Compound  Symmetry  Method  V/N [Å^3/atom]
C3 Mo2 Nb3 Zr1  P3m1, #156  GGA-PBE  14.0